Computed values

With r²SCAN, we obtain for NiSc3 in No. 62 a mean Bader basin volume (Sc) of 15.1 Å³ and a mean Bader basin volume (Ni) of 32.7 Å³.
With r²SCAN, we obtain for Sc2Pd9In in P4/mmm a mean Bader basin volume (Sc) of 9.9 Å³, a mean Bader basin volume (Pd) of 17.2 Å³ and a mean Bader basin volume (In) of 14.7 Å³.
With r²SCAN+rVV10, we obtain for Ni(NH3)4(SCN)2 in No. 12 a mean Bader basin volume (Ni) of 9.0 Å³, a mean Bader basin volume (C) of 11.1 Å³, a mean Bader basin volume (N) of 16.8 Å³, a mean Bader basin volume (H) of 3.9 Å³ and a mean Bader basin volume (S) of 30.8 Å³.
Calculations on Sr2ZnMoN4 in Pmmn with r²SCAN yield a mean Bader basin volume (Sr) of 17.7 Å³, a mean Bader basin volume (Zn) of 12.5 Å³, a mean Bader basin volume (Mo) of 12.0 Å³ and a mean Bader basin volume (N) of 16.5 Å³.
Calculations on CoMo5Nb6 in No. 71 with r²SCAN yield a mean Bader basin volume (Nb) of 15.0 Å³, a mean Bader basin volume (Mo) of 18.2 Å³ and a mean Bader basin volume (Co) of 15.4 Å³.
With r²SCAN+rVV10, we obtain for Y2CBr2 in R-3m a mean Bader basin volume (Y) of 14.4 Å³, a mean Bader basin volume (C) of 21.5 Å³ and a mean Bader basin volume (Br) of 33.9 Å³.
With r²SCAN, we obtain for La6CoRh2Au in R3 a mean Bader basin volume (La) of 29.2 Å³, a mean Bader basin volume (Co) of 25.4 Å³, a mean Bader basin volume (Rh) of 31.2 Å³ and a mean Bader basin volume (Au) of 34.3 Å³.
With r²SCAN+rVV10, we obtain for C12H17NO3 in P-1 a mean Bader basin volume (C) of 9.5 Å³, a mean Bader basin volume (H) of 6.5 Å³, a mean Bader basin volume (O) of 16.0 Å³ and a mean Bader basin volume (N) of 8.6 Å³.
With r²SCAN, we obtain for Al6Ag in No. 2 a mean Bader basin volume (Ag) of 21.6 Å³ and a mean Bader basin volume (Al) of 15.3 Å³.
With r²SCAN, we obtain for IrFeCuS4 in No. 74 a mean Bader basin volume (Cu) of 13.8 Å³, a mean Bader basin volume (Fe) of 9.3 Å³, a mean Bader basin volume (Ir) of 15.2 Å³ and a mean Bader basin volume (S) of 19.3 Å³.
Calculations on AuScSb2 in No. 8 with r²SCAN yield a mean Bader basin volume (Sc) of 11.7 Å³, a mean Bader basin volume (Au) of 23.8 Å³ and a mean Bader basin volume (Sb) of 28.3 Å³.
With r²SCAN+rVV10, we obtain for In2AgCsI8 in No. 147 a mean Bader basin volume (Cs) of 44.0 Å³, a mean Bader basin volume (Ag) of 20.7 Å³, a mean Bader basin volume (In) of 21.9 Å³ and a mean Bader basin volume (I) of 49.1 Å³.
Calculations on TiFeCo2 in P4/mmm with r²SCAN yield a mean Bader basin volume (Ti) of 9.6 Å³, a mean Bader basin volume (Fe) of 11.6 Å³ and a mean Bader basin volume (Co) of 14.2 Å³.
Calculations on MgZr2Ti in P4/mmm with r²SCAN yield a mean Bader basin volume (Mg) of 11.4 Å³, a mean Bader basin volume (Zr) of 29.5 Å³ and a mean Bader basin volume (Ti) of 16.2 Å³.
Calculations on IrZrSc2 in No. 62 with r²SCAN yield a mean Bader basin volume (Sc) of 13.2 Å³, a mean Bader basin volume (Zr) of 24.2 Å³ and a mean Bader basin volume (Ir) of 36.0 Å³.
With r²SCAN, we obtain for Ni8Ge2Si in C2/m a mean Bader basin volume (Ni) of 10.9 Å³, a mean Bader basin volume (Ge) of 12.6 Å³ and a mean Bader basin volume (Si) of 10.9 Å³.